DFT results

Within r2SCAN+rVV10, PbHo3Te2 in Immm is found to have an average volume per atom of 29 Å³/atom. Within DFT-r2SCAN, AuGeTe in P2₁3, No. 198 is found to have a density ρ of 9.35 g cm⁻³, an energy above the convex hull of competing phases of 38 meV per atom, an E_coh of 3.22 eV atom⁻¹ and a Fermi-level density of states of 0.43 per eV per atom. Within DFT-r2SCAN, SrZnOTe in Cmcm, No. 63 is found to have a density ρ of 5.63 g cm⁻³, an energy above the convex hull of competing phases of 129 meV per atom and an E_coh of 3.80 eV atom⁻¹. Within DFT-HSE06, Zn₅SeS₄ in I-4m2, No. 119 is found to have an average volume per atom of 21 Å³/atom. Within phonons alone in r2SCAN, at 300 K, Sc₂IrGa in Fm-3m, No. 225 is found to have an electron MFP at 300 K from r²SCAN of 5.3 nm. Within DFT-r2SCAN, the (10-1) surface plane of SrLaMgNbO₆ in Pc, No. 7 is found to have a γ_surf of 1.4 J/m². Within DFT-r2SCAN, ZrZn₂Ga in P4/mmm, No. 123 is found to have an average volume per atom of 16 Å³/atom. Within r2SCAN+rVV10, with independent particles, Ta₂NiS₄ in P-3m1, No. 164 is found to have a film extinction coefficient at 365 nm of 1.60 and an index of refraction of the film at 365 nm of 3.40. CrGeO₄ in I4₁md, No. 109 was studied in r2SCAN+U, where its max. atomic moment equals 1.84 Bohr magnetons, its μ_0M equals 0.41 T, its abs((N_↑ − N_↓)/(N_↑ + N_↓)) at E_F equals 100 % and its energy by which FM order is favored over the best competing order equals 30 meV per magnetic atom. Bi3Se4Br in C2/m was studied in optB86b-vdW, where its E_f equals -0.4 eV atom⁻¹. SrSi₇P₁₀ in P1, No. 1 was studied in DFT-HSE06, where its calculated lowest direct bandgap equals 1.48 eV. CuHgMn₂O₆ in P-1, No. 2 (temperature: 300, grain: 20) was studied in Boltzmann equation in the hybrid HSE06 (remark: without scattering by spins), where its direction-averaged lattice thermal conductivity κ_lat at 300 K from the HSE06 phonon BTE equals 3.40 W m-1 K-1, its min. principal κ_L (300 K, BTE, HSE06) equals 2.00 W m-1 K-1, its max-to-min anisotropy ratio of the phonon thermal conductivity at 300 K from HSE06 BTE calculations equals 2.11 and its HSE06 mean lattice thermal conductivity κ_lat at 300 K including boundary scattering in 20 nm grains equals 1.95 W m-1 K-1. The (113) surface plane of CaBe2Ge2-type SrPd₂Sb₂ was studied in DFT-r2SCAN, where its γ_surf equals 0.7 J/m². Within G0W0@r2SCAN, Zr4Pd2N in Fd-3m is found to have a G0W0 electron lifetime at 2 eV of 4.3 fs, an electron λ_inel (2 eV, G₀W₀) of 1.2 nm, an electron λ_inel (5 eV, G₀W₀) of 0.3 nm, a G0W0 quasiparticle lifetime of holes 2 eV below the Fermi level of 3.7 fs and a hole λ_inel (2 eV, G₀W₀) of 0.8 nm. Na₂Al₂(PO₄)₂(SO₄) in Cc, No. 9 was studied in r2SCAN+rVV10, where its density ρ equals 3.00 g cm⁻³, its energy above the convex hull of competing phases equals 24 meV per atom and its E_coh equals 5.39 eV atom⁻¹. Within r2SCAN+U, Y6Cu11O24 in P-1 is found to have a calculated bandgap of 0.5 eV. barium orthotellurate in R-3, No. 148 was studied in r2SCANh, where its average volume per atom equals 17 Å³/atom. Within r2SCAN+rVV10, Mg₂HgS₃ in Cmc2₁, No. 36 (temperature: 300) is found to have a κ_L along c at 300 K (r2SCAN-BTE) of 2.91 W m-1 K-1. Within DFT-r2SCAN, Nb2RuB2 in P4/mnc is found to have an average volume per atom of 12 Å³/atom. HfNbC2 in R-3m was studied in Ziman's formula (on r2SCAN's electron-phonon coupling, with PBEsol's spin-orbit correction), where its d ln ρ_e-ph/dT at T = 300 K (r2SCAN, SOC-corrected where applicable) equals 0.444 % per K. Within DFT-r2SCAN, MgZnSi₂As₄ in I-4, No. 82 is found to have a lattice thermal conductivity along the a axis at 300 K from the Boltzmann transport equation with r2SCAN of 16.32 W m-1 K-1, a κ_lat,b (300 K, BTE, r2SCAN) of 16.32 W m-1 K-1, a κ_L along c at 300 K (r2SCAN-BTE) of 16.41 W m-1 K-1, a phonon mean-free-path at a normalised accumulated thermal conductivity of 0.5 at 300 K (Peierls–Boltzmann equation, r²SCAN) of 228.0 nm, a mean κ_lat at 300 K with no phonon–isotope scattering (r2SCAN phonon BTE) of 16.71 W m-1 K-1 and a τ_4ph⁻¹/τ_tot⁻¹ for heat-carrying modes (r2SCAN-BTE, T = 300 K) of 9.6 %. Within DFT-HSE06, Ag₂BeSnSe₄ in I-42m, No. 121 is found to have a calculated bandgap of 0.7 eV. Within r2SCAN+rVV10, Cs2ReCl6 in Fm-3m is found to have a max. atomic moment of 1.83 Bohr magnetons, a μ_0M of 0.00 T and an energy by which FM order is favored over the best competing order of -8 meV per magnetic atom. The (121) surface plane of Ni₄Si in I4/m, No. 87 (NM calculation) was studied in DFT-r2SCAN, where its work function φ equals 5.1 eV. Within Boltzmann equation in r2SCAN, Sc2(CN2)3 in R-3c is found to have a coherence fraction κ_C/(κ_P + κ_C) at 300 K from r2SCAN BTE calculations of 10.51 %, a ratio of largest to smallest principal lattice thermal conductivity at 300 K from the phonon Boltzmann equation at the r²SCAN level of 1.45, a minimum principal component of κ_ph(300 K) from the BTE at the r²SCAN level of 3.96 W m-1 K-1, a mean ratio of phonon line width to phonon frequency at 300 K (DFT-BTE, r2SCAN) of 2.13 % and a r2SCAN direction-averaged lattice thermal conductivity κ_L at 300 K of 4.56 W m-1 K-1. Within r2SCAN+rVV10, SrHgSn in P6₃mc, No. 186 is found to have a current spin polarization (I_maj − I_min)/(I_maj + I_min) of 0.00 %, a √⟨v_F²⟩ of 5.58 10⁵ m/s, a smallest principal value of the plasma frequency tensor of 1.09 eV, a ρ_0λ of 154.1 10⁻¹⁶ Ω m², a (ρλ)_min (best transport axis) of 133.9 10⁻¹⁶ Ω m² and a highest ρλ among the transport axes of 220.6 10⁻¹⁶ Ω m². Pb4Hf3TiO12 in Pm (gap: own, wavelength: 589, thickness: 500) was studied in r2SCAN with independent particles and r2SCANh's gap, where its polarization anisotropy of the absorption onset equals 0.05 eV, its α(589 nm) equals 0.00 per μm, its photovoltaic efficiency limit for an absorber thickness of 500 nm equals 0.0 %, its ε_∞ (IPA) equals 5.36 and its Abbe no. equals 23.0. KCdZn₂(BO₃)₂F in P-31c, No. 163 was studied in r2SCAN+rVV10, where its magnetic moment per atom equals 0.0 μ_B/atom. La₃HgO₂ in Immm, No. 71 was studied in DFT-r2SCAN, where its magnetic moment per atom equals 0.0 μ_B/atom. Within DFT-HSE06, K2Sb4O11 in C2/m is found to have an E_f of -1.5 eV atom⁻¹. Within DFT-HSE06, Tb2SnS5 in Pbam (remark: 4f levels left out) is found to have a calculated lowest direct bandgap of 0.98 eV. arsenic in P6₃/mmc, No. 194 was studied in r2SCAN+D4, where its density ρ equals 4.15 g cm⁻³ and its energy above the convex hull of competing phases equals 40 meV per atom. In experiments on As (trigonal, R-3m), the density is 5.7 g/cm³ (native mineral).